Relaxed structures from a DFT study of these cases:
- MoO2Cl2 adsorbed on hydroxylated rutile SnO2(110), with 4.7 terminal OH and 4.7 bridging OH per nm²
- the reaction O-H* + MoO2Cl2 → O-MoOCl2(OH)* on hydroxylated rutile SnO2(110), with 4.7 terminal OH and 4.7 bridging OH per nm²
- the reaction O-H* + MoO2Cl2 → O-MoO2Cl* + HCl on hydroxylated rutile SnO2(110), with 4.7 terminal OH and 4.7 bridging OH per nm²

They can include metastable forms and reference structures, such as a clean host or a free molecule. Learned potentials proposed many of the starting structures, and made any amorphous part.

A slab (Cl2H24MoO110Sn48), relaxed in r2SCAN+rVV10 with the first 90 atoms held:
185
Lattice="11.7086 0 0 4.0184 10.9974 0 0 0 32.5" pbc="T T F"
H 0.828 0.143 6.003
H 3.453 1.976 6.006
H 6.062 3.806 6
H 8.692 5.643 6.003
H 11.317 7.475 6.007
H 13.927 9.304 6.001
O 2.922 1.295 6.444
O 5.537 3.125 6.444
O 8.164 4.962 6.444
O 10.786 6.794 6.445
O 13.402 8.622 6.445
O 4.319 10.459 6.444
H 6.565 1.755 6.693
H 9.187 3.588 6.692
H 11.807 5.422 6.694
H 2.718 7.256 6.695
H 5.341 9.089 6.694
H 7.963 10.921 6.693
O 7.095 1.01 7.107
O 9.716 2.843 7.107
O 12.337 4.676 7.109
O 3.249 6.51 7.108
O 5.871 8.343 7.108
O 8.492 10.176 7.108
O 9.669 0.12 8.24
O 12.29 1.953 8.241
O 3.202 3.786 8.242
O 5.824 5.618 8.24
O 8.445 7.452 8.241
O 11.066 9.284 8.242
Sn 2.659 1.777 8.392
Sn 5.279 3.61 8.392
Sn 7.901 5.443 8.391
Sn 10.522 7.275 8.392
Sn 13.143 9.109 8.392
Sn 4.056 10.942 8.392
Sn 8.5 1.793 8.464
Sn 11.122 3.626 8.466
Sn 2.034 5.459 8.466
Sn 4.655 7.292 8.465
Sn 7.277 9.125 8.466
Sn 9.898 10.958 8.466
O 4.719 1.633 8.638
O 7.339 3.466 8.635
O 9.961 5.299 8.638
O 12.582 7.132 8.638
O 3.494 8.965 8.635
O 6.116 10.798 8.637
O 7.262 0.776 9.745
O 9.883 2.609 9.745
O 12.504 4.442 9.746
O 3.417 6.274 9.746
O 6.038 8.107 9.745
O 8.659 9.94 9.746
O 11.658 0.071 10.449
O 5.192 3.738 10.449
O 7.813 5.57 10.449
O 2.571 1.904 10.45
O 10.434 7.403 10.45
O 13.056 9.236 10.45
Sn 1.314 0.911 11.747
O 5.114 1.058 11.712
Sn 3.936 2.744 11.747
O 7.735 2.891 11.712
Sn 6.556 4.577 11.747
O 10.356 4.724 11.713
Sn 9.178 6.41 11.747
O 12.977 6.557 11.713
Sn 11.799 8.243 11.747
O 3.89 8.39 11.713
Sn 14.42 10.076 11.748
O 6.511 10.223 11.714
Sn 7.173 0.904 11.802
Sn 9.794 2.737 11.802
Sn 12.415 4.57 11.802
Sn 3.328 6.403 11.802
Sn 5.949 8.236 11.802
Sn 8.57 10.069 11.802
O 9.226 0.759 11.857
O 11.847 2.592 11.857
O 2.76 4.425 11.858
O 5.381 6.258 11.858
O 8.002 8.091 11.858
O 10.623 9.924 11.857
O 2.657 1.782 13.054
O 5.278 3.615 13.054
O 7.899 5.448 13.054
O 10.52 7.28 13.054
O 13.141 9.114 13.054
O 4.054 10.947 13.054
O 7.125 0.976 13.847
O 12.366 4.636 13.847
O 3.282 6.472 13.847
O 5.898 8.302 13.846
O 8.523 10.14 13.845
O 9.747 2.806 13.85
O 9.642 0.164 15.042
O 8.416 7.495 15.05
O 11.04 9.331 15.047
Sn 11.694 0.017 15.101
Sn 2.608 1.851 15.098
O 12.261 1.997 15.054
Sn 5.232 3.683 15.105
O 3.181 3.828 15.054
Sn 7.851 5.516 15.102
O 5.799 5.661 15.052
Sn 10.472 7.35 15.097
Sn 7.24 9.176 15.145
Sn 13.094 9.182 15.101
Sn 5.849 0.015 15.152
O 4.669 1.698 15.189
Sn 8.468 1.844 15.152
O 7.289 3.529 15.196
Sn 11.084 3.678 15.163
O 9.908 5.363 15.179
Sn 13.71 5.511 15.15
O 12.532 7.197 15.185
Sn 4.622 7.343 15.16
O 3.444 9.028 15.183
O 6.062 10.862 15.183
O 12.457 4.516 16.444
O 3.369 6.344 16.449
O 8.597 10.029 16.438
O 7.206 0.871 16.458
O 9.81 2.688 16.464
O 5.989 8.19 16.452
O 10.386 7.468 17.146
O 11.607 0.137 17.156
O 2.537 1.955 17.154
O 5.166 3.79 17.174
O 7.771 5.618 17.164
O 13.011 9.316 17.155
O 10.305 4.786 18.214
O 12.937 6.618 18.247
O 5.081 1.126 18.304
O 3.84 8.447 18.257
O 6.472 10.285 18.279
Sn 1.282 0.955 18.433
Sn 3.899 2.789 18.434
O 7.672 2.926 18.418
Sn 9.155 6.454 18.433
Sn 11.773 8.28 18.426
Sn 14.392 10.119 18.446
Sn 7.136 0.944 18.52
Sn 9.757 2.812 18.525
Sn 6.53 4.629 18.456
Sn 12.363 4.645 18.5
Sn 3.283 6.468 18.508
Sn 5.898 8.308 18.515
Sn 8.523 10.128 18.482
O 11.836 2.629 18.622
O 2.728 4.461 18.635
O 5.364 6.304 18.64
O 10.59 9.939 18.575
O 9.201 0.803 18.68
O 7.98 8.129 18.655
O 2.682 1.751 19.796
O 5.224 3.685 19.793
O 7.934 5.421 19.805
O 10.559 7.235 19.782
O 13.168 9.075 19.787
O 4.093 10.906 19.79
H 3.2 1.017 20.225
H 11.097 6.488 20.196
H 13.689 8.337 20.221
H 4.62 10.162 20.215
H 8.456 4.703 20.259
O 9.668 3.406 20.446
O 12.082 5.127 20.438
O 8.34 10.654 20.437
O 6.75 0.969 20.543
H 5.622 3.206 20.547
O 3.032 6.954 20.452
O 5.625 8.785 20.456
H 5.915 0.447 20.628
H 11.468 4.477 20.819
H 2.531 6.27 20.918
H 5.085 8.11 20.892
H 8.015 9.939 20.999
H 9.564 2.662 21.06
O 9.269 1.045 21.911
Cl 10.958 9.749 22.441
Mo 7.709 0.918 22.548
Cl 6.698 3.036 22.554
O 7.919 0.932 24.214

A slab (H24O108Sn48), relaxed in r2SCAN+rVV10 with the first 90 atoms held:
180
Lattice="11.7086 0 0 4.0184 10.9974 0 0 0 32.5" pbc="T T F"
H 0.828 0.143 6.003
H 3.453 1.976 6.006
H 6.062 3.806 6
H 8.692 5.643 6.003
H 11.317 7.475 6.007
H 13.927 9.304 6.001
O 2.922 1.295 6.444
O 5.537 3.125 6.444
O 8.164 4.962 6.444
O 10.786 6.794 6.445
O 13.402 8.622 6.445
O 4.319 10.459 6.444
H 6.565 1.755 6.693
H 9.187 3.588 6.692
H 11.807 5.422 6.694
H 2.718 7.256 6.695
H 5.341 9.089 6.694
H 7.963 10.921 6.693
O 7.095 1.01 7.107
O 9.716 2.843 7.107
O 12.337 4.676 7.109
O 3.249 6.51 7.108
O 5.871 8.343 7.108
O 8.492 10.176 7.108
O 9.669 0.12 8.24
O 12.29 1.953 8.241
O 3.202 3.786 8.242
O 5.824 5.618 8.24
O 8.445 7.452 8.241
O 11.066 9.284 8.242
Sn 2.659 1.777 8.392
Sn 5.279 3.61 8.392
Sn 7.901 5.443 8.391
Sn 10.522 7.275 8.392
Sn 13.143 9.109 8.392
Sn 4.056 10.942 8.392
Sn 8.5 1.793 8.464
Sn 11.122 3.626 8.466
Sn 2.034 5.459 8.466
Sn 4.655 7.292 8.465
Sn 7.277 9.125 8.466
Sn 9.898 10.958 8.466
O 4.719 1.633 8.638
O 7.339 3.466 8.635
O 9.961 5.299 8.638
O 12.582 7.132 8.638
O 3.494 8.965 8.635
O 6.116 10.798 8.637
O 7.262 0.776 9.745
O 9.883 2.609 9.745
O 12.504 4.442 9.746
O 3.417 6.274 9.746
O 6.038 8.107 9.745
O 8.659 9.94 9.746
O 11.658 0.071 10.449
O 5.192 3.738 10.449
O 7.813 5.57 10.449
O 2.571 1.904 10.45
O 10.434 7.403 10.45
O 13.056 9.236 10.45
Sn 1.314 0.911 11.747
O 5.114 1.058 11.712
Sn 3.936 2.744 11.747
O 7.735 2.891 11.712
Sn 6.556 4.577 11.747
O 10.356 4.724 11.713
Sn 9.178 6.41 11.747
O 12.977 6.557 11.713
Sn 11.799 8.243 11.747
O 3.89 8.39 11.713
Sn 14.42 10.076 11.748
O 6.511 10.223 11.714
Sn 7.173 0.904 11.802
Sn 9.794 2.737 11.802
Sn 12.415 4.57 11.802
Sn 3.328 6.403 11.802
Sn 5.949 8.236 11.802
Sn 8.57 10.069 11.802
O 9.226 0.759 11.857
O 11.847 2.592 11.857
O 2.76 4.425 11.858
O 5.381 6.258 11.858
O 8.002 8.091 11.858
O 10.623 9.924 11.857
O 2.657 1.782 13.054
O 5.278 3.615 13.054
O 7.899 5.448 13.054
O 10.52 7.28 13.054
O 13.141 9.114 13.054
O 4.054 10.947 13.054
O 7.122 0.976 13.847
O 9.744 2.809 13.847
O 12.365 4.642 13.848
O 3.278 6.475 13.848
O 5.899 8.308 13.848
O 8.52 10.141 13.848
O 9.642 0.164 15.044
O 12.263 1.998 15.044
O 3.176 3.831 15.044
O 5.796 5.664 15.044
O 8.418 7.497 15.044
O 11.039 9.329 15.044
Sn 11.695 0.02 15.1
Sn 2.607 1.853 15.1
Sn 5.228 3.686 15.1
Sn 7.849 5.518 15.1
Sn 10.471 7.351 15.1
Sn 13.092 9.184 15.1
Sn 5.845 0.013 15.155
O 4.666 1.699 15.19
Sn 8.466 1.846 15.153
O 7.287 3.532 15.19
Sn 11.087 3.679 15.155
O 9.909 5.364 15.189
Sn 13.709 5.512 15.154
O 12.53 7.198 15.19
Sn 4.621 7.345 15.155
O 3.442 9.031 15.19
Sn 7.242 9.178 15.154
O 6.064 10.864 15.19
O 9.832 2.682 16.45
O 7.21 0.851 16.451
O 12.454 4.517 16.452
O 3.365 6.35 16.453
O 5.986 8.184 16.453
O 8.608 10.015 16.452
O 11.607 0.145 17.157
O 2.52 1.98 17.157
O 5.14 3.812 17.156
O 7.761 5.646 17.155
O 10.383 7.478 17.156
O 13.005 9.31 17.157
O 5.063 1.12 18.262
O 7.685 2.954 18.264
O 10.305 4.785 18.259
O 12.927 6.619 18.27
O 3.839 8.452 18.265
O 6.462 10.285 18.267
Sn 1.282 0.96 18.436
Sn 3.903 2.794 18.437
Sn 6.524 4.626 18.436
Sn 9.145 6.459 18.435
Sn 11.766 8.292 18.437
Sn 14.387 10.125 18.437
Sn 7.123 0.977 18.508
Sn 9.745 2.809 18.506
Sn 12.365 4.642 18.51
Sn 3.279 6.475 18.51
Sn 5.899 8.308 18.51
Sn 8.521 10.14 18.509
O 9.199 0.801 18.661
O 11.821 2.633 18.659
O 2.734 4.467 18.665
O 5.356 6.299 18.661
O 7.977 8.133 18.661
O 10.599 9.966 18.659
O 2.687 1.744 19.794
O 5.311 3.573 19.793
O 7.933 5.407 19.793
O 10.551 7.24 19.794
O 13.171 9.077 19.795
O 4.084 10.909 19.794
H 3.218 0.999 20.208
H 5.844 2.825 20.204
H 8.465 4.659 20.202
H 11.082 6.492 20.205
H 13.701 8.332 20.209
H 4.614 10.163 20.208
O 6.857 1.462 20.455
O 9.482 3.291 20.456
O 12.088 5.115 20.457
O 3.025 6.963 20.459
O 5.638 8.789 20.458
O 8.27 10.627 20.458
H 6.319 0.786 20.891
H 8.948 2.612 20.893
H 11.538 4.438 20.879
H 2.515 6.277 20.913
H 5.109 8.108 20.897
H 7.754 9.944 20.909

A slab (ClH23MoO110Sn48), relaxed in r2SCAN+rVV10 with the first 90 atoms held:
183
Lattice="11.7086 0 0 4.0184 10.9974 0 0 0 32.5" pbc="T T F"
H 0.828 0.143 6.003
H 3.453 1.976 6.006
H 6.062 3.806 6
H 8.692 5.643 6.003
H 11.317 7.475 6.007
H 13.927 9.304 6.001
O 2.922 1.295 6.444
O 5.537 3.125 6.444
O 8.164 4.962 6.444
O 10.786 6.794 6.445
O 13.402 8.622 6.445
O 4.319 10.459 6.444
H 6.565 1.755 6.693
H 9.187 3.588 6.692
H 11.807 5.422 6.694
H 2.718 7.256 6.695
H 5.341 9.089 6.694
H 7.963 10.921 6.693
O 7.095 1.01 7.107
O 9.716 2.843 7.107
O 12.337 4.676 7.109
O 3.249 6.51 7.108
O 5.871 8.343 7.108
O 8.492 10.176 7.108
O 9.669 0.12 8.24
O 12.29 1.953 8.241
O 3.202 3.786 8.242
O 5.824 5.618 8.24
O 8.445 7.452 8.241
O 11.066 9.284 8.242
Sn 2.659 1.777 8.392
Sn 5.279 3.61 8.392
Sn 7.901 5.443 8.391
Sn 10.522 7.275 8.392
Sn 13.143 9.109 8.392
Sn 4.056 10.942 8.392
Sn 8.5 1.793 8.464
Sn 11.122 3.626 8.466
Sn 2.034 5.459 8.466
Sn 4.655 7.292 8.465
Sn 7.277 9.125 8.466
Sn 9.898 10.958 8.466
O 4.719 1.633 8.638
O 7.339 3.466 8.635
O 9.961 5.299 8.638
O 12.582 7.132 8.638
O 3.494 8.965 8.635
O 6.116 10.798 8.637
O 7.262 0.776 9.745
O 9.883 2.609 9.745
O 12.504 4.442 9.746
O 3.417 6.274 9.746
O 6.038 8.107 9.745
O 8.659 9.94 9.746
O 11.658 0.071 10.449
O 5.192 3.738 10.449
O 7.813 5.57 10.449
O 2.571 1.904 10.45
O 10.434 7.403 10.45
O 13.056 9.236 10.45
Sn 1.314 0.911 11.747
O 5.114 1.058 11.712
Sn 3.936 2.744 11.747
O 7.735 2.891 11.712
Sn 6.556 4.577 11.747
O 10.356 4.724 11.713
Sn 9.178 6.41 11.747
O 12.977 6.557 11.713
Sn 11.799 8.243 11.747
O 3.89 8.39 11.713
Sn 14.42 10.076 11.748
O 6.511 10.223 11.714
Sn 7.173 0.904 11.802
Sn 9.794 2.737 11.802
Sn 12.415 4.57 11.802
Sn 3.328 6.403 11.802
Sn 5.949 8.236 11.802
Sn 8.57 10.069 11.802
O 9.226 0.759 11.857
O 11.847 2.592 11.857
O 2.76 4.425 11.858
O 5.381 6.258 11.858
O 8.002 8.091 11.858
O 10.623 9.924 11.857
O 2.657 1.782 13.054
O 5.278 3.615 13.054
O 7.899 5.448 13.054
O 10.52 7.28 13.054
O 13.141 9.114 13.054
O 4.054 10.947 13.054
O 7.126 0.969 13.847
O 9.749 2.804 13.847
O 12.37 4.637 13.849
O 3.28 6.47 13.848
O 5.9 8.304 13.845
O 8.525 10.136 13.847
O 8.42 7.496 15.048
Sn 11.699 0.017 15.105
O 9.646 0.16 15.061
Sn 2.609 1.85 15.103
O 12.266 1.996 15.055
Sn 5.23 3.68 15.098
O 3.176 3.83 15.057
Sn 7.852 5.515 15.097
O 5.796 5.661 15.051
Sn 10.474 7.347 15.099
Sn 7.245 9.176 15.145
Sn 13.094 9.18 15.1
O 11.038 9.328 15.056
Sn 5.842 0.011 15.159
O 4.665 1.695 15.177
Sn 8.467 1.843 15.154
O 7.289 3.53 15.182
Sn 11.091 3.679 15.158
O 9.911 5.362 15.18
Sn 13.71 5.513 15.158
O 12.532 7.196 15.18
Sn 4.62 7.341 15.151
O 3.445 9.029 15.19
O 6.066 10.861 15.188
O 7.201 0.855 16.446
O 9.835 2.68 16.446
O 5.979 8.199 16.442
O 12.453 4.531 16.457
O 3.35 6.378 16.46
O 8.584 10.028 16.459
O 5.147 3.782 17.149
O 7.773 5.636 17.147
O 11.637 0.119 17.169
O 2.532 1.949 17.166
O 10.406 7.454 17.154
O 13.024 9.274 17.159
O 5.054 1.109 18.268
O 7.692 2.947 18.255
O 10.31 4.773 18.254
O 12.951 6.623 18.319
Sn 3.906 2.788 18.442
Sn 6.534 4.607 18.42
Sn 9.157 6.441 18.43
Sn 11.767 8.283 18.444
O 3.874 8.468 18.362
Sn 14.379 10.127 18.429
O 6.439 10.251 18.385
Sn 1.287 0.957 18.458
Sn 7.115 0.974 18.505
Sn 9.754 2.793 18.505
Sn 12.37 4.642 18.519
Sn 3.294 6.473 18.525
Sn 5.923 8.262 18.487
Sn 8.524 10.13 18.525
O 9.178 0.795 18.605
O 11.837 2.639 18.629
O 5.359 6.269 18.559
O 7.997 8.122 18.616
O 10.601 9.956 18.636
O 2.741 4.464 18.665
O 11.642 0.062 19.763
O 2.689 1.74 19.811
O 5.314 3.576 19.788
O 7.929 5.403 19.783
O 10.55 7.232 19.794
O 13.143 9.117 19.796
H 3.218 1.009 20.24
H 5.844 2.834 20.211
H 8.454 4.663 20.207
H 11.079 6.484 20.214
H 13.661 8.455 20.311
O 6.866 1.461 20.449
O 9.504 3.275 20.449
O 12.074 5.108 20.459
O 3.169 6.944 20.492
O 5.892 8.24 20.514
O 8.341 10.638 20.474
H 4.014 10.642 20.654
H 6.326 0.788 20.891
H 8.986 2.597 20.906
H 11.531 4.429 20.887
H 2.776 6.233 21.017
H 7.965 9.934 21.019
O 3.658 9.451 21.837
Mo 4.924 8.305 22.041
O 5.999 9.037 23.112
Cl 4.407 6.39 23.19

A slab (Cl2H24MoO110Sn48), relaxed in r2SCAN+rVV10 with the first 90 atoms held:
185
Lattice="11.7086 0 0 4.0184 10.9974 0 0 0 32.5" pbc="T T F"
H 0.828 0.143 6.003
H 3.453 1.976 6.006
H 6.062 3.806 6
H 8.692 5.643 6.003
H 11.317 7.475 6.007
H 13.927 9.304 6.001
O 2.922 1.295 6.444
O 5.537 3.125 6.444
O 8.164 4.962 6.444
O 10.786 6.794 6.445
O 13.402 8.622 6.445
O 4.319 10.459 6.444
H 6.565 1.755 6.693
H 9.187 3.588 6.692
H 11.807 5.422 6.694
H 2.718 7.256 6.695
H 5.341 9.089 6.694
H 7.963 10.921 6.693
O 7.095 1.01 7.107
O 9.716 2.843 7.107
O 12.337 4.676 7.109
O 3.249 6.51 7.108
O 5.871 8.343 7.108
O 8.492 10.176 7.108
O 9.669 0.12 8.24
O 12.29 1.953 8.241
O 3.202 3.786 8.242
O 5.824 5.618 8.24
O 8.445 7.452 8.241
O 11.066 9.284 8.242
Sn 2.659 1.777 8.392
Sn 5.279 3.61 8.392
Sn 7.901 5.443 8.391
Sn 10.522 7.275 8.392
Sn 13.143 9.109 8.392
Sn 4.056 10.942 8.392
Sn 8.5 1.793 8.464
Sn 11.122 3.626 8.466
Sn 2.034 5.459 8.466
Sn 4.655 7.292 8.465
Sn 7.277 9.125 8.466
Sn 9.898 10.958 8.466
O 4.719 1.633 8.638
O 7.339 3.466 8.635
O 9.961 5.299 8.638
O 12.582 7.132 8.638
O 3.494 8.965 8.635
O 6.116 10.798 8.637
O 7.262 0.776 9.745
O 9.883 2.609 9.745
O 12.504 4.442 9.746
O 3.417 6.274 9.746
O 6.038 8.107 9.745
O 8.659 9.94 9.746
O 11.658 0.071 10.449
O 5.192 3.738 10.449
O 7.813 5.57 10.449
O 2.571 1.904 10.45
O 10.434 7.403 10.45
O 13.056 9.236 10.45
Sn 1.314 0.911 11.747
O 5.114 1.058 11.712
Sn 3.936 2.744 11.747
O 7.735 2.891 11.712
Sn 6.556 4.577 11.747
O 10.356 4.724 11.713
Sn 9.178 6.41 11.747
O 12.977 6.557 11.713
Sn 11.799 8.243 11.747
O 3.89 8.39 11.713
Sn 14.42 10.076 11.748
O 6.511 10.223 11.714
Sn 7.173 0.904 11.802
Sn 9.794 2.737 11.802
Sn 12.415 4.57 11.802
Sn 3.328 6.403 11.802
Sn 5.949 8.236 11.802
Sn 8.57 10.069 11.802
O 9.226 0.759 11.857
O 11.847 2.592 11.857
O 2.76 4.425 11.858
O 5.381 6.258 11.858
O 8.002 8.091 11.858
O 10.623 9.924 11.857
O 2.657 1.782 13.054
O 5.278 3.615 13.054
O 7.899 5.448 13.054
O 10.52 7.28 13.054
O 13.141 9.114 13.054
O 4.054 10.947 13.054
O 7.133 0.969 13.85
O 12.37 4.63 13.847
O 3.283 6.467 13.845
O 5.903 8.297 13.843
O 8.529 10.134 13.843
O 9.75 2.798 13.851
Sn 5.853 0.012 15.145
Sn 11.698 0.014 15.102
O 9.643 0.162 15.059
Sn 2.613 1.848 15.103
O 12.264 1.992 15.07
Sn 5.234 3.677 15.112
O 3.186 3.827 15.065
Sn 7.852 5.509 15.101
O 5.798 5.657 15.065
Sn 4.623 7.342 15.15
Sn 10.475 7.345 15.094
O 8.416 7.493 15.06
Sn 7.244 9.176 15.139
Sn 13.097 9.179 15.101
O 11.043 9.33 15.051
O 4.674 1.693 15.181
Sn 8.467 1.841 15.16
O 7.288 3.523 15.183
Sn 11.083 3.674 15.164
O 9.908 5.36 15.17
Sn 13.713 5.509 15.154
O 12.535 7.196 15.175
O 3.446 9.027 15.176
O 6.066 10.859 15.176
O 12.459 4.513 16.435
O 3.37 6.364 16.447
O 5.974 8.214 16.442
O 8.59 10.052 16.437
O 7.181 0.881 16.473
O 9.798 2.692 16.463
O 10.399 7.462 17.135
O 11.636 0.102 17.163
O 2.578 1.922 17.16
O 5.19 3.737 17.189
O 7.775 5.583 17.157
O 13.024 9.304 17.156
O 10.317 4.78 18.189
O 12.943 6.612 18.233
O 3.864 8.454 18.313
Sn 1.289 0.959 18.433
Sn 9.167 6.434 18.412
Sn 11.785 8.262 18.423
Sn 14.396 10.113 18.45
O 6.504 10.292 18.351
Sn 7.142 0.921 18.537
O 5.067 1.081 18.485
Sn 3.902 2.79 18.473
Sn 9.755 2.812 18.532
O 7.667 2.907 18.452
Sn 6.534 4.62 18.472
Sn 12.374 4.631 18.492
Sn 3.29 6.466 18.512
Sn 5.914 8.297 18.494
Sn 8.547 10.092 18.478
O 11.82 2.62 18.572
O 2.736 4.476 18.582
O 5.373 6.309 18.622
O 7.986 8.102 18.551
O 10.595 9.922 18.568
O 9.219 0.795 18.66
O 2.566 1.898 19.755
O 5.205 3.735 19.79
O 7.942 5.435 19.796
O 10.561 7.224 19.77
O 13.172 9.063 19.789
O 4.088 10.923 19.804
H 11.098 6.477 20.185
H 13.697 8.32 20.216
H 8.47 4.724 20.262
H 4.605 10.218 20.265
O 9.7 3.455 20.433
O 12.098 5.117 20.424
O 3.014 6.936 20.452
O 5.821 8.769 20.47
O 6.976 0.819 20.557
H 2.966 1.637 20.649
O 8.323 9.926 20.574
H 5.503 3.435 20.682
H 11.475 4.473 20.805
H 7.464 9.465 20.76
H 2.498 6.251 20.902
H 5.427 8.067 21.004
H 9.54 2.786 21.127
H 8.343 10.777 21.138
O 6.692 3.24 22.022
Cl 4.158 1.388 22.087
Mo 7.208 1.615 22.163
O 8.9 1.707 22.329
Cl 6.659 0.492 24.059
